Simulation summary

HSE06 (relaxed in HSE06) + transition-state theory with r2SCAN prefactors predicts that an O vacancy binding two H atoms in amorphous Ga-Zn-O (Ga:Zn = 1:2) (site-averaged) (remark: a learned potential made the glass; not checked against measurements) has a log10 of the lowest-barrier hop's rate per second (charge 0, H moves among the metals, at 100 °C) of 5.0, a log10 of the lowest-barrier hop's rate per second (charge 0, H moves among the metals, at 250 °C) of 7.4 and a log10 of the lowest-barrier hop's rate per second (charge 0, H moves among the metals, at 400 °C) of 8.7.
HISS + transition-state theory with r2SCAN prefactors gives an O vacancy in amorphous InGaZnO4 of low density (5.53 g/cm³) (mean over sites) (remark: a learned potential made the glass; not checked against measurements; in r2SCAN it would probably ionise first at most sites; a larger cell would probably lower r2SCAN's barrier at most sites) a log10 of the lowest-barrier hop's rate per second (charge 0, the vacancy moves, at 100 °C) of -15.1, a log10 of the lowest-barrier hop's rate per second (charge 0, the vacancy moves, at 250 °C) of -6.8 and a log10 of the lowest-barrier hop's rate per second (charge 0, the vacancy moves, at 400 °C) of -2.1.
r2SCAN + transition-state theory predicts that an O vacancy holding one H in amorphous In-Zn oxide (In:Zn = 2:1) (mean over sites) (remark: a learned potential made the glass; not checked against measurements; in r2SCAN it would probably ionise first at some sites) has a log10 of the lowest-barrier hop's rate per second (charge +1, H moves among the metals, at 100 °C) of -2.5, a log10 of the lowest-barrier hop's rate per second (charge +1, H moves among the metals, at 250 °C) of 2.1 and a log10 of the lowest-barrier hop's rate per second (charge +1, H moves among the metals, at 400 °C) of 4.6.
r2SCAN + transition-state theory gives H_i defect in amorphous In-Ga-Zn oxide, cation ratio In:Ga:Zn = 3:2:1 (site-averaged) (remark: a learned potential made the glass; not checked against measurements; in r2SCAN it would probably ionise first at some sites) a log10 of the lowest-barrier hop's rate per second (charge -1, H moves among the metals, at 100 °C) of 3.3, a log10 of the lowest-barrier hop's rate per second (charge -1, H moves among the metals, at 250 °C) of 6.1 and a log10 of the lowest-barrier hop's rate per second (charge -1, H moves among the metals, at 400 °C) of 7.6.
HSE06 + transition-state theory with r2SCAN prefactors predicts that interstitial molecular H₂ in amorphous indium gallium oxide (In:Ga = 1:5) (mean over near-void sites) (remark: a learned potential made the glass; not checked against measurements) has a log10 of the lowest-barrier hop's rate per second (charge 0, from H2 to one H on metal and a hydroxyl, at 100 °C) of 1.7, a log10 of the lowest-barrier hop's rate per second (charge 0, from H2 to one H on metal and a hydroxyl, at 250 °C) of 4.7 and a log10 of the lowest-barrier hop's rate per second (charge 0, from H2 to one H on metal and a hydroxyl, at 400 °C) of 6.4.
HSE06 (relaxed in HSE06) + transition-state theory with r2SCAN prefactors gives an O vacancy holding two H in amorphous In-Ga-Zn oxide (In:Ga:Zn = 1:1:4) (site-averaged) (remark: a learned potential made the glass; not checked against measurements) a log10 of the lowest-barrier hop's rate per second (charge 0, H moves among the metals, at 100 °C) of 2.5, a log10 of the lowest-barrier hop's rate per second (charge 0, H moves among the metals, at 250 °C) of 5.4 and a log10 of the lowest-barrier hop's rate per second (charge 0, H moves among the metals, at 400 °C) of 7.1.
HSE06 (relaxed in HSE06) + transition-state theory with r2SCAN prefactors gives hydrogen interstitial (H_i) in amorphous Ga-Zn oxide with Ga:Zn = 1:1 (site-averaged) (remark: a learned potential made the glass; not checked against measurements; in r2SCAN it would probably ionise first at some sites; a larger cell would probably lower r2SCAN's barrier at some sites) a log10 of the lowest-barrier hop's rate per second (charge -1, from H on metal to a hydroxyl, at 100 °C) of -4.1, a log10 of the lowest-barrier hop's rate per second (charge -1, from H on metal to a hydroxyl, at 250 °C) of 0.9 and a log10 of the lowest-barrier hop's rate per second (charge -1, from H on metal to a hydroxyl, at 400 °C) of 3.7.
DD-PBE0 + transition-state theory with r2SCAN prefactors predicts that an H-occupied O vacancy in amorphous Ga-Zn oxide with Ga:Zn = 2:1 (site-averaged) (remark: a learned potential made the glass; not checked against measurements) has a log10 of the lowest-barrier hop's rate per second (charge +1, H moves among the metals, at 100 °C) of -12.3, a log10 of the lowest-barrier hop's rate per second (charge +1, H moves among the metals, at 250 °C) of -5.0 and a log10 of the lowest-barrier hop's rate per second (charge +1, H moves among the metals, at 400 °C) of -0.9.
r2SCAN + transition-state theory predicts that a doubly H-occupied O vacancy in amorphous In₂O₃ (site-averaged) (remark: a learned potential made the glass; not checked against measurements; in r2SCAN it would probably ionise first at some sites) has a log10 of the lowest-barrier hop's rate per second (charge 0, H moves among the metals, at 100 °C) of 3.3, a log10 of the lowest-barrier hop's rate per second (charge 0, H moves among the metals, at 250 °C) of 6.0 and a log10 of the lowest-barrier hop's rate per second (charge 0, H moves among the metals, at 400 °C) of 7.5.
DD-PBE0 + transition-state theory with r2SCAN prefactors predicts that V_O in a-In-Ga-Zn-O (In:Ga:Zn = 1:1:2) (site-averaged) (remark: a learned potential made the glass; not checked against measurements) has a log10 of the lowest-barrier hop's rate per second (charge +2, the vacancy moves, at 100 °C) of 3.6, a log10 of the lowest-barrier hop's rate per second (charge +2, the vacancy moves, at 250 °C) of 6.4 and a log10 of the lowest-barrier hop's rate per second (charge +2, the vacancy moves, at 400 °C) of 7.9.
r2SCAN + transition-state theory predicts that an O vacancy holding two H in amorphous In-Ga-Zn oxide (In:Ga:Zn = 1:4:1) (site-averaged) (remark: a learned potential made the glass; not checked against measurements) has a log10 of the lowest-barrier hop's rate per second (charge 0, H moves among the metals, at 100 °C) of 1.3, a log10 of the lowest-barrier hop's rate per second (charge 0, H moves among the metals, at 250 °C) of 4.6 and a log10 of the lowest-barrier hop's rate per second (charge 0, H moves among the metals, at 400 °C) of 6.5.
HSE06 + transition-state theory with r2SCAN prefactors gives hydrogen interstitial (H_i) in amorphous In-Ga oxide with In:Ga = 2:1 (site-averaged) (remark: a learned potential made the glass; not checked against measurements; only 10 of 32 sites gave a value; in r2SCAN it would probably ionise first at some sites; a larger cell would probably lower r2SCAN's barrier at most sites) a log10 of the lowest-barrier hop's rate per second (charge -1, from H on metal to a hydroxyl, at 100 °C) of -2.4, a log10 of the lowest-barrier hop's rate per second (charge -1, from H on metal to a hydroxyl, at 250 °C) of 2.1 and a log10 of the lowest-barrier hop's rate per second (charge -1, from H on metal to a hydroxyl, at 400 °C) of 4.7.
HSE06 (relaxed in HSE06) + transition-state theory with r2SCAN prefactors predicts that H_i defect in amorphous In-Ga-Zn oxide, cation ratio In:Ga:Zn = 4:2:3 (site-averaged) (remark: a learned potential made the glass; not checked against measurements; in r2SCAN it would probably ionise first at some sites) has a log10 of the lowest-barrier hop's rate per second (charge -1, H moves among the metals, at 100 °C) of 2.7, a log10 of the lowest-barrier hop's rate per second (charge -1, H moves among the metals, at 250 °C) of 5.7 and a log10 of the lowest-barrier hop's rate per second (charge -1, H moves among the metals, at 400 °C) of 7.3.
HISS + transition-state theory with r2SCAN prefactors predicts that interstitial molecular H₂ in amorphous In-Ga-Zn-O with In:Ga:Zn of 2:1:2 (mean over near-void sites) (remark: a learned potential made the glass; not checked against measurements) has a log10 of the lowest-barrier hop's rate per second (charge 0, H2 moves to another place, at 100 °C) of 2.1, a log10 of the lowest-barrier hop's rate per second (charge 0, H2 moves to another place, at 250 °C) of 5.1 and a log10 of the lowest-barrier hop's rate per second (charge 0, H2 moves to another place, at 400 °C) of 6.8.
HISS + transition-state theory with r2SCAN prefactors predicts that V_O in a-In-Ga-Zn-O (In:Ga:Zn = 2:1:3) (site-averaged) (remark: a learned potential made the glass; not checked against measurements) has a log10 of the lowest-barrier hop's rate per second (charge +2, the vacancy moves, at 100 °C) of 4.9, a log10 of the lowest-barrier hop's rate per second (charge +2, the vacancy moves, at 250 °C) of 7.2 and a log10 of the lowest-barrier hop's rate per second (charge +2, the vacancy moves, at 400 °C) of 8.4.
HISS + transition-state theory with r2SCAN prefactors gives hydrogen interstitial (H_i) in amorphous In-Zn oxide with In:Zn = 1:2 (site-averaged) (remark: a learned potential made the glass; not checked against measurements; only 5 of 28 sites gave a value; in r2SCAN it would probably ionise first at some sites; a larger cell would probably lower r2SCAN's barrier at most sites) a log10 of the lowest-barrier hop's rate per second (charge -1, from H on metal to a hydroxyl, at 100 °C) of -1.9, a log10 of the lowest-barrier hop's rate per second (charge -1, from H on metal to a hydroxyl, at 250 °C) of 2.4 and a log10 of the lowest-barrier hop's rate per second (charge -1, from H on metal to a hydroxyl, at 400 °C) of 4.8.